compound & space group & system & functional & result \\
\hline
ordered Hf$_{0.8}$Zr$_{0.2}$S$_2$ & No. 12 & - & PBE+D3(BJ) & lattice constant a 22.00 Å; lattice constant b 3.613 Å; lattice constant c 8.498 Å; density 5.754 g/cm³; mean distance to the nearest neighbour 2.541 Å; β of the conventional cell 105.9 ° \\
TaSiC$_2$ & No. 156 & - & PBE & lattice constant a 3.221 Å; lattice constant c 11.02 Å \\
Ga3PAsSb & Imm2 & - & PBE & lattice constant a 4.120 Å; lattice constant b 4.121 Å; lattice constant c 17.44 Å; density 4.899 g/cm³; mean distance to the nearest neighbour 2.493 Å; shortest distance between two atoms 2.443 Å \\
Si6Ge3CSn2 & P1 & Sb substituting for Ge (next to 1 Ge, 1 Si and 2 Sn), 1 in 12 & PBEsol & lattice constant a 6.700 Å; lattice constant b 6.705 Å; lattice constant c 6.740 Å; mean distance from the doped site to its 4 nearest neighbours 2.643 Å; change in volume per atom 0.967 % \\